{"compound": "cobalt substituting for aluminum at the Σ7 (321)[-111] symmetric tilt grain boundary in CsCl-type NiAl", "system": "most compressed Al substitutional site, solute coverage 1/0.92 nm⁻²", "method": "r2SCAN meta-GGA", "remark": "not checked against measurements", "ΔE_seg from a substitutional site in bulk NiAl (negative = attractive) [eV]": -0.26}
{"compound": "bare monoclinic HfO2(-111)", "system": "C atom (in C3H8N; bonded to 3 H and N) of the adsorbed product of the step Hf(NEtMe)4 → Hf(NEtMe)3* + NEtMe*, coverage 0.76 per nm²", "method": "HSE06 ΔSCF on r2SCAN+rVV10 geometries", "remark": "not checked against measurements; the product may have lower forms", "C 1s binding-energy shift relative to gas-phase Hf(NEtMe)4 (C bonded to 3 H and N), averaged over 4 atoms of this kind [eV]": -0.72}
{"compound": "Ga2O3 (amorphous)", "system": "Ga atom (neighbours O at 1.83, 1.84 and 1.94 Å; H at 1.54 Å; nearest metal Ga at 2.91 Å; 1.54 Å from the defect) at interstitial H (charge -1; as H on metal; nearest metals Ga at 1.5 Å, Ga at 2.6 Å, Ga at 3.4 Å, Ga at 3.4 Å and Ga at 3.5 Å)", "method": "r2SCAN meta-GGA", "remark": "not checked against measurements; a learned potential made the glass; usually not the lowest form at this charge; without the cell's charged background, about 0.2 eV higher per unit of positive charge; with the core hole its sign may differ", "initial-state Ga 1s binding energy relative to the average for gallium in the defect-free film [eV]": -0.73, "initial-state chemical shift of the Ga 1s XPS binding energy from the same atom's defect-free value [eV]": -0.75}
{"compound": "diamond(111), with one H on each top C atom, after adsorbing 1.1 HF per nm²", "system": "removal of one surface atom as CF(g), 0.88 nm² cell", "method": "r2SCAN+rVV10", "remark": "not checked against measurements; a rebuilt layer, which a real surface needn't reach; an upper bound; this coverage is unstable against its neighbours, or a lower structure was missed", "removal energy at the easiest site found, with any ligands taken from the surface [eV]": 8.66}
{"compound": "P6_3mc InN with a substitutional C_In concentration of 4.5×10²⁰ cm⁻³ (1.39% of In sites)", "system": "periodic neutral doping, host r2SCAN lattice, single mirror plane at the site, without spin-orbit coupling", "method": "r2SCAN meta-GGA", "remark": "not checked against measurements", "Fermi energy measured from the bottom of the conduction band in the dopant-free host with as many added electrons and a uniform neutralizing background [eV]": 1.255}
{"compound": "amorphous SiO2 (densified)", "system": "reaction Si-O + H2 → Si-H + H-O of one molecule with one Si-O bond, minimum over the sampled bonds of this type", "method": "r2SCAN on r2SCAN+rVV10 geometries", "remark": "barely checked against measurements; the glass is a bond-switching model; probably about 0.2 eV too low, to judge by coupled cluster on molecules", "saddle-point energy (isolated molecule + pristine glass taken as zero) [eV]": 1.82}
{"compound": "product complex of the gas-phase ligand exchange BHCl2 + BH3 → BH2Cl + BH2Cl", "system": "calculated as a singlet", "method": "ωB97X-D3(BJ)", "relative entropy at 298 K and 1 bar (vs. separated reactants) [J/(mol K)]": -156.0, "B-B bond length, additional bond between the reaction partners [Å]": 1.77, "MBO of the additional inter-reactant B–B bond": 0.31, "additional inter-reactant B–H bond distance [Å]": 1.33, "B–H Mayer BO (additional inter-reactant bond)": 0.48, "Hirshfeld group charge Q of the atoms originating from the first reactant [e]": -0.05}
{"compound": "Mo(PF3)* → Mo* + PF3* (β-Mo2N(001), Mo/N-terminated)", "method": "RPBE//rev-vdW-DF2", "remark": "further bonds break past the saddle", "activation energy (Ea) relative to the adsorbed reactant state [eV]": 0.36}
{"compound": "indium gallium oxide (amorphous, 2 In per 1 Ga)", "system": "mean spectrum of 8 random O atoms, defect-free quenched configuration #3, spectral broadening 1 eV, measured ZnO peak used as the energy calibration standard", "method": "r2SCAN with a full core hole", "remark": "not checked against measurements; a learned potential made the glass", "O K-edge absorption intensity at the top of peak 1 of 2 (as a cross section) [Mb]": 0.96, "O K-edge XANES peak height (absolute cross section, 2nd of 2 peaks) [Mb]": 0.73}
{"compound": "tetragonal ZrSiO4", "space_group": "I4_1/amd, #141", "system": "N-on-O substitution, N↑ − N↓ equivalent to 1 μB at q = +2 and 0 μB at q = +1, higher-lying local minimum at q = +2", "method": "HISS", "remark": "one charge is never the lowest (negative U); the same atoms are lower as another defect; such barriers missed their lab check, and real ones can be far lower", "non-radiative hole-capture barrier by Marcus theory, starting from charge state +1 [eV]": 0.00}
{"compound": "SiI3OC(CH3)(CHC(CH3)(O)) adsorbed on Ni/Si-terminated NiSi(010) (axes b < a < c)", "method": "detailed balance with unit sticking on r2SCAN+rVV10//rev-vdW-DF2", "remark": "the same calculation in rev-vdW-DF2 missed its lab check on binding energies; a lower, chelated state may have been missed", "log₁₀ of the desorption rate coefficient in s⁻¹ at 200 °C": -14.5, "log₁₀ of the desorption rate coefficient in s⁻¹ at 300 °C": -8.4, "log₁₀ of the desorption rate coefficient in s⁻¹ at 400 °C": -4.1}
{"compound": "a-InGaZnO (In:Ga:Zn = 1:4:1)", "system": "Zn atom (bonded to 4 O; 3.89 Å from the defect) at an O vacancy (charge +2; the missing O was bonded to 1 In and 2 Ga; nearest metals Ga at 2.6 Å, In at 2.6 Å, Ga at 2.8 Å, Ga at 3.0 Å and Ga at 3.2 Å)", "method": "r2SCAN meta-GGA", "remark": "such values missed their lab check; a learned potential made the glass", "⁶⁷Zn NQCC (C_Q) [MHz]": 29.3, "EFG tensor asymmetry": 0.42}
{"compound": "InGaZnO4 (amorphous, low density, 5.53 g/cm³)", "system": "O atom (bonded to 2 Ga and 1 Zn; 2.85 Å from the defect) at interstitial H (charge +1; as a hydroxyl; nearest metals Zn at 2.4 Å, Ga at 2.7 Å, Zn at 2.8 Å, Ga at 2.8 Å and Zn at 2.9 Å)", "method": "HSE06 on r2SCAN geometries", "remark": "such values missed their lab check; a learned potential made the glass", "NQCC C_Q for ¹⁷O [MHz]": 5.92}
{"compound": "HfF4(-111)", "system": "ligand transfer F* + SiCl2(CH3)2 → Cl* + SiFCl(CH3)2, which hands Cl to a top Hf atom (originally bonded to 6 F), 1.78 nm² cell", "method": "rev-vdW-DF2//r2SCAN+rVV10", "remark": "r2SCAN+rVV10 missed its lab check on barriers", "Ea from the adsorbed state [eV]": 0.51, "transition-state energy relative to the separated reactants [eV]": 0.12, "Ea,rev (from the adsorbed products) [eV]": 0.38}
{"compound": "Al(CH3)3 adsorbed on the CH3O-precovered Al-terminated Al3Ta(110) surface (8.6 CH3O/nm²)", "system": "in-plane cell area 1.4 nm²", "method": "optB88-vdW//rev-vdW-DF2", "remark": "the layer has a lower arrangement that the search missed; a rough estimate, and no saddle; the path's top lies elsewhere", "energy required to push the molecule through the adsorbed layer, relative to the gas [eV]": 1.86}
{"compound": "gaseous Rh(CO)", "system": "name: carbonylrhodium", "method": "G0W0@ωB97X-D3(BJ)//ωB97X-D3(BJ)", "remark": "not checked against measurements", "negative of the energy of occupied level 7 relative to vacuum, counted from the highest, degenerate levels grouped [eV]": 15.4, "negative of the energy of occupied level 8 relative to vacuum, counted from the highest, degenerate levels grouped [eV]": 18.6, "negative of the energy of occupied level 9 relative to vacuum, counted from the highest, degenerate levels grouped [eV]": 34.3}
{"compound": "CH3OH* → CH3O* + H* on Ru(10-15) precovered with 0.6 cymene nm⁻²", "system": "1.69 nm² cell, cymene: p-cymene", "method": "r2SCAN+rVV10//rev-vdW-DF2", "remark": "the same calculation in rev-vdW-DF2 missed its lab check on clean surfaces' barriers; the search may have missed a lower arrangement of the layer; the clean surface's cell may differ in width", "coverage-induced shift of the transition-state energy from its clean-surface value, both relative to the gas phase [eV]": 0.26}
{"compound": "GaAs", "system": "Sn-on-Ga substitution adjacent to a vacant As site, charge +1, spin 1/2, about Cs symmetry, nucleus: Sn with 3 As at 2.71 to 2.73 Å, part of the defect, 3.32 Å from the atom with the most spin", "method": "PBEsol on HSE06 geometries", "remark": "this charge is never the stable one", "spin-up minus spin-down electron count in the atom's Voronoi cell [electrons]": 0.085}
{"compound": "reaction HCOOH* → HCO* + OH* on Ir(111) precovered with 1.9 (MeCp) per nm²", "system": "in-plane cell area 1.61 nm²", "method": "optB88-vdW//rev-vdW-DF2", "remark": "the same calculation in rev-vdW-DF2 missed its lab check on clean surfaces' barriers", "activation energy (Ea) relative to the adsorbed reactant state [eV]": 0.31, "Ea,rev (from separately adsorbed products) [eV]": 0.33}
{"compound": "cubic In2O3", "system": "Al-on-In substitution adjacent to a Si-on-In substitution, minimum-energy configuration at every charge state", "method": "HSE06 hybrid DFT", "remark": "not checked against measurements", "shift of the defect formation energy on -1.5% hydrostatic volume change, q = +1, Fermi level pinned at the valence band maximum [meV]": -298, "shift of the defect formation energy on +1.5% hydrostatic volume change, q = +1, Fermi level pinned at the valence band maximum [meV]": 273, "E_f(ε) − E_f(0) for charge state q = +1 with EF at the VBM, biaxial strain ε = -2% in the (001) plane, most favorable orientation [meV]": -562, "E_f(ε) − E_f(0) for charge state q = +1 with EF at the VBM, biaxial strain ε = +2% in the (001) plane, most favorable orientation [meV]": 240, "change in defect formation energy at -1% strain under uniaxial stress along [110] for charge state +1, most favorable orientation, Fermi level at the VBM [meV]": -135, "change in defect formation energy at +1% strain under uniaxial stress along [110] for charge state +1, most favorable orientation, Fermi level at the VBM [meV]": -19}
{"compound": "IrO2(110)/PbTiO3(001)/IrO2(110) capacitor (P4mm film, O-terminated electrodes) under short-circuit conditions", "system": "11 cation planes thick, ending in PbO, rutile IrO2 strained to fit the film, single domain", "method": "HSE06 band edges on the r2SCAN+rVV10 line-up", "remark": "this method missed its lab check; an electrode reconstructed; an interface reacted", "electron barrier height for polarization directed away from the interface [eV]": 1.82, "n-type SBH (polarization into the interface) [eV]": 1.43, "hole Schottky barrier height with polarization pointing away from the interface [eV]": 1.11, "hole Schottky barrier height with polarization pointing toward the interface [eV]": 1.49}
{"compound": "zinc-blende InAs", "space_group": "F-43m", "system": "Au on In's site, neutral, 2 unpaired electrons, 1e20 defects/cm³", "method": "PBEsol (partly with r2SCAN force constants) + T-matrix and Boltzmann transport", "remark": "the same calculation in r2SCAN missed its lab check; leaves out scattering by the defect's spin or reorientation; from a small supercell, whose images affect the defect strongly; the host's gap nearly or wholly closes in this functional", "average phonon-defect relaxation rate 1/τ at 0.5 THz, mass mismatch only [ns⁻¹]": 0.046, "average phonon-defect relaxation rate 1/τ at 1 THz, mass mismatch only [ns⁻¹]": 3.0, "average phonon-defect relaxation rate 1/τ at 1.5 THz, mass mismatch only [ns⁻¹]": 14, "average phonon-defect relaxation rate 1/τ at 2 THz, mass mismatch only [ns⁻¹]": 9.8}
{"compound": "ordinary Si-O bond near the interface of HfSiO4 with Si(001)", "system": "0.1 Å into the Si from interface 1, the upper (001) face of Si against HfSiO4, total charge 0, reaction: Si-O + HF → Si-F + H-O", "method": "r2SCAN meta-GGA", "remark": "one path at one site in one model; not checked against measurements", "ΔEIS vs. neutral site + HF(g) [eV]": -0.39, "saddle-point energy relative to the neutral site and HF at infinite separation [eV]": 1.24}
{"compound": "single Mn atom adsorbed on the Ta(110) surface at a biaxial tensile strain of 1.5%", "method": "RPBE", "remark": "not checked against measurements", "minimum activation energy for surface diffusion by hopping [eV]": 0.360}
{"compound": "hexagonal La2O3", "system": "Co-on-La substitution, charge +2, spin 3, about Cs symmetry, nucleus: O with 1 Co at 1.79 Å and 3 La at 2.60 to 2.77 Å, 1.79 Å from the atom with the most spin, mean of 2 alike", "method": "HSE06 hybrid DFT", "remark": "a lower, rearranged state exists", "¹⁷O Fermi contact term [MHz]": -12.4, "anisotropic ¹⁷O hyperfine coupling constant b (A∥ = a + 2b) [MHz]": 2.13, "CQ(¹⁷O) [MHz]": 2.40, "asymmetry parameter of the electric-field-gradient (EFG) tensor": 0.48, "spin-up minus spin-down electron count in the atom's Voronoi cell [electrons]": 0.473, "site-projected net spin of s character (PAW sphere) [electrons]": 0.012}
{"compound": "tetragonal NbAl3", "space_group": "I4/mmm, #139", "system": "K-on-Nb substitution, rich limits from the elemental reference phases or the onset of spontaneous vacancy formation, neglecting secondary compound phases", "method": "RPBE on r2SCAN geometries", "remark": "not checked against measurements", "dissolution energy of K from bulk K (Nb-rich) [eV]": 5.47, "dissolution energy of K from bulk K (Al-rich) [eV]": 3.79}
{"compound": "thermal ALD, Ni(EtCp)2/(CH3)2NNH2, Ni on Ni(111)", "system": "doses: 10 Pa for 2 s then 100 Pa for 10 s, with 5 s purges", "method": "a mean-field microkinetic model on rev-vdW-DF2 (worse than guessing on published processes)", "remark": "this model missed its lab check; the model has no sink for the precursor's carbon, so any that stays limits growth; no growth of Ni, with solid C favoured; that may be false, as this functional puts deposition too far uphill", "net areal density of Ni atoms added per cycle at 100 °C [atoms/nm²]": 0.00, "net areal density of Ni atoms added per cycle at 200 °C [atoms/nm²]": 0.00, "net areal density of Ni atoms added per cycle at 300 °C [atoms/nm²]": 0.00, "net areal density of Ni atoms added per cycle at 400 °C [atoms/nm²]": 0.00}
{"compound": "a-InGaZnO (In:Ga:Zn = 3:1:1)", "system": "Ga atom (bonded to 4 O at 1.82 to 2.00 Å), defect-free, melt-quenched sample 5", "method": "r2SCAN meta-GGA", "remark": "such values missed their lab check; a learned potential made the glass", "⁷¹Ga quadrupolar coupling constant C_Q [MHz]": 24.3, "EFG tensor asymmetry": 0.84}
{"compound": "nitrided SiO2 on the polar faces of 4H-SiC", "system": "N atom (bonded to 4 Si at 1.80 to 1.92 Å; 4.2 Å from the defect's centre; 1.0 Å into the amorphous SiO2 from the interface at the Si face (0001) of 4H-SiC) at an O vacancy (charge +2; 3.9 Å into the amorphous SiO2 from the interface at the Si face (0001) of 4H-SiC) in a stack", "method": "PBEsol ΔSCF on HSE06 geometries", "remark": "atoms' shifts narrowly missed their lab check; one small model of the interface", "ΔEB^final(N 1s), screening term only, vs. the same atom without the defect [eV]": -0.19}
{"compound": "gas-phase protolysis TaH3Cp2 + HCOOH → TaH3(HCOO)Cp + CpH", "method": "transition-state theory with Eckart tunneling on PW6B95-D3(BJ)//ωB97X-D3(BJ)", "remark": "the same calculation in ωB97M-V missed its lab check on rates; part of the path wasn't followed, so the barrier may be higher", "log10 of the high-pressure-limit rate constant (cm³ molecule⁻¹ s⁻¹) at 100 °C": -35.7, "log10 of the high-pressure-limit rate constant (cm³ molecule⁻¹ s⁻¹) at 200 °C": -31.1, "log10 of the high-pressure-limit rate constant (cm³ molecule⁻¹ s⁻¹) at 300 °C": -28.1, "log10 of the high-pressure-limit rate constant (cm³ molecule⁻¹ s⁻¹) at 400 °C": -25.9}
{"compound": "Ag adatom on free-standing monolayer InSe", "method": "HSE06 hybrid DFT", "remark": "such sites, shapes and spins missed their lab check", "total spin moment, charge state +1 [μ_B]": 0.0, "d(Ag–Se) to the nearest neighbour at q = +1 [Å]": 2.74, "perpendicular height of the Ag atom above the sheet's outermost atomic plane for q = +1 [Å]": 1.48, "Bader net charge on silver in charge state +1 [e]": 0.48, "total spin moment, charge state 0 [μ_B]": 1, "d(Ag–Se) to the nearest neighbour at q = 0 [Å]": 2.80}
{"compound": "perovskite KNbO3", "system": "(110) film at -2% biaxial strain, space group Amm2, pseudocubic axes a ≤ b, single domain at 0 K and fixed strain", "method": "DFT-LDA", "remark": "the same calculation in r2SCAN+rVV10 missed its lab check; the cell is polar, so this may be a frozen ferroelectric's response", "lowest principal static dielectric constant": 38.5, "intermediate principal component of the diagonalized static dielectric tensor": 48.5, "largest principal static dielectric constant": 100}